DFT results

Task: estimate the r2SCAN result for CmCuZnAs2 (P3m1).
Answer: mean atomic volume 20.0 Å³/atom

Task: estimate the r2SCAN+U result for Cr2NbV3P6O24 (P1).
Answer: shortest P–O distance 1.49 angstrom, shortest Nb–O distance 1.91 angstrom, shortest V–O distance 1.93 angstrom and shortest Cr–O distance 2.09 angstrom

Q: What does r2SCAN give for Zn2RhBa6 (P2_1/c)?
A: The density of states at the Fermi energy is 0.80 per eV per atom.

Q: What does r2SCAN give for In3AgLa4 (P4/mmm)?
A: The lanthanum 5d occupation number per atom is 2.2, the barycentre of the filled part of the La 5d band referenced to the Fermi energy is -1.67 eV, the lanthanum 4f occupation number per atom is 0.1, the barycentre of the filled part of the La 4f band referenced to the Fermi energy is -1.06 eV, the silver 4d occupation number per atom is 9.7 and the barycentre of the filled part of the Ag 4d band referenced to the Fermi energy is -5.00 eV.

Q: What does r2SCAN give for CaLa2Cu2 (P4/mbm)?
A: The Bader partial charge averaged over Ca sites is 0.91 e, the Bader partial charge averaged over La sites is 1.00 e and the Bader partial charge averaged over Cu sites is -1.45 e.

Q: What does r2SCAN+rVV10 give for NpY2Na2Se6 (C2/m)?
A: The electron effective mass m* is 4.70 m_0.

Task: estimate the r2SCAN+U result for Ti8Gd7O26 (P1).
Answer: oxygen 2p occupation number per atom 4.9 and VBM-referenced center of mass of the occupied O 2p partial DOS -4.21 eV

Q: What does r2SCAN+U+rVV10 give for C4H8K2N4NiO10 (P21/c)?
A: The energy offset between the first and second valence bands is 0.00 eV.

Task: estimate the r2SCAN result for Sn3InIr4Sr2 (P-4m2).
Answer: iridium 5d occupation number per atom 8.3, barycentre of the filled part of the Ir 5d band referenced to the Fermi energy -2.44 eV, indium 5s occupation number per atom 1.2, barycentre of the filled part of the In 5s band referenced to the Fermi energy -6.02 eV, indium 5p occupation number per atom 2.1 and barycentre of the filled part of the In 5p band referenced to the Fermi energy -3.59 eV

Q: What does r2SCAN shifted to the HSE06 gap give for WMg3O6 (Pa-3)?
A: The lowest photon energy with direct absorption coefficient α_dir ≥ 10 μm⁻¹ is 5.43 eV, the coefficient of direct absorption for 589 nm light is 0.00 per μm and the ideal solar conversion efficiency of a 0.5 micron thick PV cell without phonon-assisted absorption is 0.0 %.

Q: What does r2SCAN+rVV10 give for RbTlCl3 (R-3)?
A: The formation enthalpy is -1.57 eV atom⁻¹.

Q: What does r2SCAN+SOC give for orthorhombic TiCaO3 (Pnma)?
A: The spin splitting ΔE_VB is 0.00 meV, the spin-splitting parameter α of the valence band is 0.00 eV Å, the conduction-band spin splitting is 0.00 meV and the SOC-induced spin-splitting parameter α (conduction band) is 0.00 eV Å.

Q: What does r2SCAN give for LaZn2 (Imma)?
A: The elastic constant C44 is 22.9 GPa, the elastic constant C55 is 27.9 GPa and the elastic constant C66 is 11.7 GPa.

Task: estimate the HSE06 result for Tl3La2AcTe6 (C2/m).
Answer: theoretical VBM–CBM gap 1.45 eV

Q: What does r2SCAN+U give for Cs2UIBr5 (I4mm)?
A: The cesium electric field gradient (V_zz) is -1.45 ×10²¹ V/m², the electric field gradient asymmetry η at the cesium nucleus is 0.15, the absolute value of the nuclear quadrupole coupling constant of cesium is 0.121 MHz, the highest pure quadrupole resonance frequency of cesium is 0.026 MHz, the iodine electric field gradient (V_zz) is 10.2 ×10²¹ V/m² and the electric field gradient asymmetry η at the iodine nucleus is 0.02.

Q: What does r2SCAN+rVV10 give for C8H8Cl2CuNO2 (P-1)?
A: The shortest H–Cl distance is 2.21 angstrom and the shortest Cu–Cl distance is 2.23 angstrom.